First-principles data

Calculations on the (010) surface plane of Th2Ge2SiTe (#40) with r²SCAN (remark: on (010), next to Te and Th) yield a barrier to splitting gaseous H2 in r2SCAN of 2.07 eV and a transition-state energy for splitting H2 in r2SCAN of 2.07 eV.

Calculations on the (110) surface plane of Rh2GeSb (#26) with r²SCAN yield a work function of 4.77 eV.

Calculations on Sn2CaTlN2 (#164) with r2SCAN+rVV10 yield a magnetic moment of 0.00 μB per atom.

With r²SCAN, we obtain for AlSi3C3N (#31) a shear modulus of 181 GPa and a Young's modulus of 427 GPa.

With r2SCAN+rVV10, we obtain for KTl3F4 (P4/nmm) a formation energy of -2.13 eV per atom.

With r²SCAN, we obtain for the (110) surface plane of BeMgO2 (#122) an ionization energy of 6.05 eV.

Calculations on Bi3Sc2Al3O12 (Ia-3d) with r²SCAN yield a shear modulus of 73 GPa and a Young's modulus of 190 GPa.

With band alignment (HSE06, as a correction to r2SCAN), we obtain for the (010) surface plane of TaMgYCaO6 (#7) (against: SiC) (remark: about 0.4 eV less on a face of like energy) a barrier for electrons from cubic SiC by HSE06 of 2.62 eV.

Calculations on PbTeO3 (C2/c) with r²SCAN yield a bulk modulus of 22 GPa.

With r²SCAN, we obtain for the (131) surface plane of RhLaGe2 (#63) (remark: on (131), next to La and Rh) an energy of H2's fragments side by side in r2SCAN of -0.36 eV.

Calculations on ordered AlSb0.75As0.25 (#215) with r2SCAN+rVV10 yield a density of 4.14 g/cm³, an energy above competing phases of 25 meV/atom and a cohesive energy of 3.61 eV/atom.

Calculations on PbMo3O14P2 (#11) with r2SCAN+U yield a density of 4.86 g/cm³ and an energy above competing phases of 5 meV/atom.